First-principles data

We ran r²SCAN on RbMo3S3 (space group P63/m, No. 176) and found that its calculated band gap is 0.00 eV.
We ran HSE on ZnBe2Se3 (space group Cc) and found that its net magnetic moment is 0.00 μB/atom.